diamond cubic Si (space group Fd-3m), Ga on Si's site next to Ga on Si's site, net spin 0 μB at charge 0 and 1 μB at charge -1 / DD-r²SCAN (remark: such barriers missed their lab check, and real ones can be far lower) / electron capture barrier from Marcus theory (initial charge state 0) 0.19 eV / Marcus barrier for hole capture in charge state -1 0.04 eV
N_1 on Ta(100) / r²SCAN+rVV10 / distance to the closest Ta atom at the energetically most favorable site 2.18 Å / adsorption height at the most stable site, measured from the clean surface's topmost atom 0.55 Å / Bader charge at the preferred adsorption site -1.72 e / adatom spin moment magnitude (Hirshfeld) at the preferred adsorption site 0.00 μB
bare monoclinic HfO2(001), C atom (bonded to 3 H and Si, and to Hf of the surface) of intact adsorbed SiMe4, coverage 0.95 per nm² / PBEsol ΔSCF on r²SCAN+rVV10 geometries (remark: its lab check passed, but had no case like this; the surface is metastable, as it has a lower form) / C 1s core ionization energy (relative to the vacuum level of the surface with no adsorbate, calibrated using one experimental peak) 289.59 eV
Mo3Al (space group Pm-3n), dissolved Cu, rich limits set by the pure elements or spontaneous vacancies, ignoring other compounds / r2SCAN meta-GGA (remark: this method missed its lab check; this route is in doubt) / equilibrium activation energy Q for diffusion via Mo vacancies in the Mo-rich limit, measured from its lowest-energy site 7.17 eV / activation energy for Mo-vacancy-mediated diffusion at equilibrium under Al-rich conditions, referenced to the most stable site 5.46 eV
indium zinc oxide (amorphous, 1 In per 2 Zn), O atom (bonded to 1 In and 3 Zn; 4.00 Å from the defect) at interstitial H (charge -1; as a hydroxyl; nearest metals In at 2.4 Å, Zn at 2.5 Å, Zn at 2.5 Å, In at 2.6 Å and Zn at 3.4 Å) / LAK on r²SCAN geometries (remark: such values missed their lab check; a learned potential made the glass; it may ionize in a larger cell; metals trap two of the electrons, and in HSE06 such forms are almost never as stable as charge +1) / ¹⁷O quadrupolar coupling constant C_Q 2.49 MHz
wurtzite AlN (space group P63mc), Li on Al's site next to interstitial H, charge 0, spin 1/2, about Cs symmetry, nucleus: N with 3 Al at 1.89 to 1.93 Å and 1 Li at 2.10 Å, with the most spin / PBEsol on HSE06 geometries / isotropic ¹⁴N hfcc 12.1 MHz / ¹⁴N dipolar HFCC A_dip (A∥ = A_iso + 2A_dip) 25.0 MHz / ¹⁴N nuclear quadrupole coupling constant 3.83 MHz / Voronoi atomic spin population ρ 0.539 electrons
a-In–Ga–Zn–O with cation ratio In:Ga:Zn = 1:4:1, O atom (bonded to 1 In, 2 Ga and 1 Zn; 3.85 Å from the defect) at an O vacancy holding one H (charge +1; as H on metal; the missing O was bonded to 1 In, 1 Ga and 1 Zn; nearest metals Ga at 2.1 Å, Zn at 2.1 Å, In at 2.7 Å, Ga at 2.7 Å and Zn at 3.1 Å) / r2SCAN meta-GGA (remark: such values missed their lab check; a learned potential made the glass) / ¹⁷O quadrupolar coupling constant C_Q 2.74 MHz / electric field gradient asymmetry parameter 0.55
clean aluminum (111) surface, ordered monolayer of the thiol C10H5F17S (R-SH → RS* + ½ H2, R = 1H,1H,2H,2H-perfluorodecyl), 2.9 molecules per nm², 1 per cell / rev-vdW-DF2 (remark: this kind of calculation missed its lab check) / monolayer thickness (top atom of the uncoated surface to top atom of the molecules, excluding H) 11.6 Å
HF/GeO2(110) (rutile, 2.8 molecules nm⁻² adsorbed on the clean surface), reaction HF(g) → HF(surface, split or whole), 1.07 nm² cell / RPBE//r²SCAN+rVV10 (remark: not checked against measurements; sensitive to the slab's thickness) / mean energy change of the reaction on going from zero to this coverage -1.06 eV / mean reaction energy between 1.9 nm⁻² and this coverage -1.01 eV
m-ZrO2, Ag replacing Zr, charge +2, spin 1/2, about C1 symmetry, nucleus: O with 1 Ag at 2.02 Å and 2 Zr at 2.18 to 2.26 Å, 2.63 Å from the atom with the most spin / PBEsol on HSE06 geometries (remark: a lower, rearranged state exists) / isotropic ¹⁷O HFCC -6.38 MHz / anisotropic ¹⁷O hyperfine coupling constant b (A∥ = a + 2b) -11.9 MHz / ¹⁷O quadrupole coupling constant -10.1 MHz / Voronoi atomic spin population ρ 0.080 electrons
NbSi2 (space group P6222), free-standing 1.13 nm thick (10-11) film, 29 atomic layers, both faces Si-terminated and cut 0.67 Å above the next Si layer, 300 K, current along [1-210], by projection on atomic spheres / r2SCAN meta-GGA (remark: partly reconstructed from the ideal cut) / G_layer/G_total (ballistic, layer 1 from the top, Si) 0.8 % / G_layer/G_total (ballistic, layer 2 from the top, Si) 2.0 % / G_layer/G_total (ballistic, layer 3 from the top, Si) 1.0 % / G_layer/G_total (ballistic, layer 4 from the top, Si) 0.7 % / G_layer/G_total (ballistic, layer 5 from the top, Nb) 6.9 % / G_layer/G_total (ballistic, layer 6 from the top, Nb) 10.5 %
SiMe3(NMe2) adsorbed on bare diamond(100), with symmetric dimers (2×1), coverage 0.99 per nm², reacted: split into SiC4H12N (on C) and CH3 (on C), 1 Si-C bond opened / r²SCAN+rVV10 (remark: this method missed its lab check; other products may be lower) / reactive adsorption energy E_ads vs. gas-phase adsorbate (more negative = stronger binding) -3.63 eV
a single Re adatom on monolayer WS2 / r²SCAN+rVV10 / shortest adatom–S bond length at the saddle point of the hop with the lowest activation energy 2.61 Å / saddle-point height over the outermost atom of the clean surface, lowest-energy hopping path 2.06 Å / atoms-in-molecules (AIM) charge at the saddle point of the minimum-barrier hop 0.41 e / Hirshfeld spin moment (absolute value) of the diffusing adatom at the top of the lowest hopping barrier 4.73 μB
clean (10-10) facet of wurtzite-structure ZnO, ligand transfer O* + TaF5 → O-TaF4* + F*, which hands F to a top Zn atom (originally bonded to 3 O), 1.34 nm² cell / r²SCAN+rVV10 (remark: not checked against measurements) / adsorption energy E_ads prior to reaction, with negative values for exothermic adsorption -3.13 eV / ΔE_rxn (separated reactants → product) -2.15 eV / energy of reaction at the most stable site found, referenced to the separated reactants -2.70 eV
initially bare cubic TaN(100), then modified (N replaced by O: 10.4 per nm²), recoil ejection of O from the surface, kick along the outward normal to the O atom, which has 2 O-Ta bonds to the surface and is outermost, 0.77 nm² cell at 0 K / PBEsol on r²SCAN geometries (remark: not checked against measurements) / unrelaxed binding energy of O (cost of removal as a neutral atom, all atoms fixed) 9.11 eV
gallium zinc oxide (amorphous, 2 Ga per 1 Zn), O atom (bonded to 2 Ga and 1 Zn; 2.87 Å from the defect) at interstitial H (charge +1; as a hydroxyl; nearest metals Ga at 2.4 Å, Zn at 2.5 Å, Zn at 2.6 Å, Ga at 2.8 Å and Ga at 3.1 Å) / HSE06 on r²SCAN geometries (remark: such values missed their lab check; a learned potential made the glass) / ¹⁷O quadrupolar coupling constant C_Q 5.40 MHz
zinc-blende-type ZnO alloyed with Mn at a cation fraction of 8.33%, stress-free, one quasi-random Zn44Mn4O48 cell / DFT-LDA (remark: not checked against measurements; a structure has almost no gap, so the k-mesh may be too coarse) / relative energy with respect to the wurtzite phase 9.4 meV per formula unit
β-Si3N4, Pd replacing Si, charge -1, spin 3/2, about Cs symmetry, nucleus: Si with 4 N at 1.68 to 1.75 Å, 2.96 Å from the atom with the most spin / PBEsol on HSE06 geometries (remark: the ground state is unsure) / Voronoi atomic spin population ρ 0.016 electrons
amorphous In-Zn oxide (In:Zn = 2:1), O atom (of a hydroxyl; neighbours Zn at 2.02 Å (which has 4 O), Zn at 2.09 Å (4 O), In at 2.33 Å (6 O); H at 0.967 Å; 0.97 Å from the defect) at interstitial H (charge +1; as a hydroxyl; nearest metals Zn at 2.4 Å, Zn at 2.5 Å, Zn at 2.5 Å, In at 2.8 Å and Zn at 2.9 Å), 1 eV broadening, energy scale calibrated to ZnO's measured peak / LAK with a full core hole on r²SCAN geometries (remark: not checked against measurements; a learned potential made the glass) / O K-edge absorption cross section at the 1st of 2 peaks 1.10 Mb / peak absorption cross section at the oxygen K edge (2nd peak out of 2) 0.99 Mb
Hf in place of one Zr atom 1.1 Å below the Si-terminated ZrSi2(021) surface, axes c < a < b / rev-vdW-DF2 / height of Hf relative to the top atomic plane of the clean surface -1.12 Å / Hf displacement from the ideal lattice site 0.03 Å / shortest d(Hf–Si) 2.72 Å / AIM atomic charge q_Hf 1.33 e / max. host atom displacement 0.04 Å
polar o-ZrO2 co-doped with cation-site Gd (12.5%) and anion-site F (6.25%), stress-free, one quasi-random Zr28Gd4O60F4 cell, uniform polarization reversal with the polar and spacer layers swapping roles / DFT-LDA (remark: not checked against measurements) / ferroelectric switching barrier 80.1 meV per formula unit / relative energy of the reversed state (initial state = 0, dopants not redistributed) 68.7 meV per formula unit / half of the polarisation reversal 2P_s along the c-axis 50.6 μC cm⁻²
aqueous-phase reaction In(OH)F(H2O)-NHIn(OH)2(H2O) + H2O2 breaking the In-N bond but not the O-O bond of H2O2 (cluster model of InN), 3 further explicit waters, etchant at 1 mol/L, a path on which the metal first binds the new group / ωB97M-V/SMD//B3LYP-D4 (remark: this method missed its lab check; the metal has fewer neighbors than in many solids, so may react far more easily than its film; the metal may hold too few waters; ωB97M-V's barriers on metals are below measured ones; forms with a further bridge, which can be much lower, were left out) / gas-phase electronic energy term in the Gibbs free energy barrier ΔG‡ at 25 °C 59.8 kJ/mol / continuum solvation correction ΔΔG_solv to the free-energy barrier at 25 °C 8.4 kJ/mol / zero-point component ΔE_ZPE of the Gibbs activation energy at 25 °C -2.5 kJ/mol / thermal enthalpy component of the free energy barrier at 25 °C -3.8 kJ/mol / −TΔ‡S (25 °C) 7.9 kJ/mol
reaction Al(C2H5)3* → Al(C2H5)2* + C2H5* on Al-terminated RuAl(100) whose surface already holds 7.4 CO per nm², 1.07 nm² cell / RPBE//rev-vdW-DF2 (remark: the barrier may be too high, as the path starts above the reactants' lowest state; the surface itself rearranges; the layer rearranges into a higher form than its reference, and a lower one may exist; an earlier saddle may be higher; it binds differently on the clean surface) / ΔE_a,app (covered − clean), with gas-phase reference states 2.17 eV
Si-H scission by F⁻ (aq., SiH(SiH3)(OH)-H cluster for Si), 3 further explicit waters, etchant at 1 mol/L, associative path / LC-ωPBE-D3(BJ)/SMD//B3LYP-D4 (remark: this method missed its lab check; no saddle was found, so a constrained structure stands in for it) / G(TS1) − G(separated reactants) for Si–F formation at 25 °C 51.7 kJ/mol
the aqueous equilibrium [Ga(C6H4O2)2(H2O)]⁻ + C6H4O2²⁻ ⇌ [Ga(C6H4O2)3]³⁻ + H2O, ligand, in any protonation state: catecholate / ωB97M-V/SMD//B3LYP-D4 with no outer waters (remark: this method missed its lab check; the method's mean absolute error on like measurements is 9.3 log units) / log10 K_assoc at T = 25 °C 20.7 / standard Gibbs free energy of reaction at 25 °C -118.0 kJ/mol
reaction Ru(EtCp)2* → Ru(EtCp)* + (EtCp)* on Ru(10-15) precovered with 11.8 H per nm², 1.69 nm² cell / r²SCAN+rVV10//rev-vdW-DF2 (remark: the same calculation in rev-vdW-DF2 missed its lab check on clean surfaces' barriers) / E_TS − E(gas-phase reactant) -1.73 eV / ΔE_a,app (covered − clean), with gas-phase reference states 1.84 eV
hydroxylated α-Al2O3(1-102), with 4.1 terminal OH and 4.1 bridging OH per nm², after adsorbing 6.6 HCl per nm², removal of one surface atom as AlCl3(g), 1.22 nm² cell / rev-vdW-DF2//r²SCAN+rVV10 (remark: not checked against measurements; a rebuilt layer, which a real surface needn't reach; an upper bound; the starting surface has a lower form) / energy required for removal at the least strongly held site found, any ligands being taken from the surface 1.79 eV
indium gallium oxide (amorphous, 1 In per 5 Ga), Ga atom (bonded to 4 O; 2.25 Å from the defect) at interstitial H (charge +1; as a hydroxyl; nearest metals Ga at 2.3 Å, Ga at 2.5 Å, Ga at 2.5 Å, Ga at 2.7 Å and Ga at 3.2 Å) / HSE06 on r²SCAN geometries (remark: such values missed their lab check; a learned potential made the glass) / ⁷¹Ga quadrupolar coupling constant C_Q -23.9 MHz
gas-phase dissociation AlMe2(hmds)⁻ → AlMe2 + hmds⁻, hmds: bis(trimethylsilyl)amido / ωB97M-V//ωB97X-D3(BJ) (remark: not checked against measurements; the ion is at best metastable) / E_diss at 0 K 2.22 eV
bare Co(0001) surface, surface Co atom (bonded to 9 Co, and to Br and Hf of the adsorbate; 0.1 Å above the adsorbate-free surface's top heavy atom; one of 2 alike) beside intact adsorbed HfBr4, coverage 1.19 per nm² / RPBE ΔSCF on r²SCAN+rVV10 geometries (remark: its lab check passed, but had no case like this; its calibration, in a metal, may not carry over; about the mean of a spin-split line) / BE(Co 2p3/2) relative to the Fermi edge with single-line experimental calibration 778.12 eV
substitutional Sc at the Si site 3.0 Å below the Co/Si-terminated CoSi(100) surface / rev-vdW-DF2 (remark: this method missed its lab check on pure metals; the clean slab may be magnetic) / substitutional formation energy E_form (Sc supplied by solid scandium, Si removed to solid silicon) 0.69 eV
Ru/o-ZrO2/Ru stack in short circuit ((111)-oriented Pca2_1 film, (0001)-oriented metal), 6 cation planes thick, hcp Ru strained to fit the film, abrupt single-domain model, polarization counted from cubic fluorite, with 1/2 H added for each outermost cation at its top interface, polarized away from the top interface / r²SCAN+rVV10 (remark: not checked against measurements; includes any change in the interface's reconstruction) / interface hydrogenation energy with respect to the stoichiometric interface and H2 at 0 K, with no corrections applied -0.33 eV per H added